First-principles data

| compound | case | functional | result |
|---|---|---|---|
| reaction of gaseous Pt(CH3)2(cod) with SiH2I2 to give Pt(CH3)(cod)I and SiH2ICH3 | cod: 1,5-cyclooctadiene | ωB97X-D3(BJ) | singlet TS entropy with respect to the isolated reactants (step 1 of 2, 298 K, 1 bar) -198.3 J/(mol K); ΔZPVE (TS minus isolated reactants, singlet PES, step 1 of 2) 7.7 kJ/mol |
| reaction of gaseous Ru(CH2CHCH2)2(cod) with AlCl3 to give Ru(CH2CHCH2)(cod)Cl and Al(CH2CHCH2)Cl2 | cod: 1,5-cyclooctadiene | ωB97X-D3(BJ) | singlet TS entropy with respect to the isolated reactants (step 1 of 2, 298 K, 1 bar) -171.1 J/(mol K); ΔZPVE (TS minus isolated reactants, singlet PES, step 1 of 2) 0.8 kJ/mol |
| gas-phase silylation Pt(CH3)2(cod) + SiH2Cl2 → Pt(SiHCl2)(CH3)(cod) + CH4 | cod: 1,5-cyclooctadiene | ωB97X-D3(BJ) | singlet TS entropy with respect to the isolated reactants (step 2 of 2, 298 K, 1 bar) -188.1 J/(mol K); ΔZPVE (TS minus isolated reactants, singlet PES, step 2 of 2) 5.8 kJ/mol |
| gas-phase ligand-exchange reaction RhF6 + In(CH3)3 → Rh(CH3)F5 + In(CH3)2F | - | ωB97X-D3(BJ) | transition-state entropy at 298 K and 1 bar (relative to the separated reactants, quartet path, step 2 of 2) -138.6 J/(mol K); zero-point contribution to the transition-state enthalpy (relative to the separated reactants, quartet path, step 2 of 2) -11.4 kJ/mol |
| gas-phase protolysis Ti(CH3)2Cp2 + HI → Ti(CH3)Cp2I + CH4 | - | ωB97X-D3(BJ) | singlet TS entropy with respect to the isolated reactants (step 1 of 2, 298 K, 1 bar) -165.8 J/(mol K); ΔZPVE (TS minus isolated reactants, singlet PES, step 1 of 2) 5.5 kJ/mol |